DFT results

Task: estimate the PBEsol on HSE06 geometries result for a Ni–B defect pair (Ni_i–B_Si) in diamond cubic elemental silicon (Fd-3m) (charge 0, spin 1/2, about Cs symmetry, nucleus: Ni with 1 B at 2.10 Å and 7 Si at 2.44 to 2.77 Å, part of the defect and with the most spin) (remark: transition-metal guests' couplings missed their lab check; another electronic state than HSE06's; the orbital term is left out, and may be large).
Answer: ⁶¹Ni anisotropic hyperfine coupling (A∥ − A_iso)/2 -6.01 MHz